Crystal; Space group; System; Functional; Average outward displacement of the defect's nearest neighbors [Å]; Largest host-atom relaxation distance [Å]
MgZn5O6; P3m1; neutral O vacancy (site 1 of 6), 36-atom cell; r2SCAN; -0.086; 0.325
tetragonal Cd3SiO5; No. 129; V_O^× defect (2-fold site), 36-atom cell; PBE; -0.076; 0.442
hexagonal Be3Ga; No. 187; Be_Ga^× defect, 48-atom cell; PBEsol; -0.070; 0.070
trigonal GaAl2N3; No. 156; Al_Ga^× defect, under +2% of biaxial strain in the (0001) plane ({111} on the underlying cubic axes), 24-atom cell; PBE; -0.052; 0.057
orthorhombic ZrO2; No. 62; V_O^× defect (2-fold site), 24-atom cell; PBEsol; -0.086; 0.184
cubic BaPtSi; No. 198; Si_Pt^× defect, 24-atom cell; PBE; 0.034; 0.054
rhombohedral GaAlAsBi; No. 160; V_Ga^× defect, 28-atom cell; LDA; -0.238; 0.720
rhombohedral Hf3ZrCN3; No. 160; V_Hf^× defect (site 2 of 3), 32-atom cell; PBE; 0.105; 0.111